## Cr2TiHf2N5 [R-3m], neutral Ti vacancy, 40-atom cell, from the pure elements
r2SCAN+rVV10 results
E$_{f}$: 2.67 eV

## NaLi2InF6 [R3], neutral Li vacancy (site 2 of 2), 40-atom cell, from the pure elements
DFT (r2SCAN) results
E$_{f}$: 7.55 eV